crystal	symmetry	theory	remark	total energy minus that of the R3m configuration in which 40% of pairs are unlike [meV atom⁻¹]
InBiSe2 (indium bismuth selenide)	No. 6	HISS+SOC	doubtful: it includes the strain energy of another functional's geometry	7.040